Calculated properties

Ruddlesden-Popper Ba2ZrO4
functional: HSE06
computed least direct gap: 4.79 eV
computed band gap with spin-orbit coupling: 4.60 eV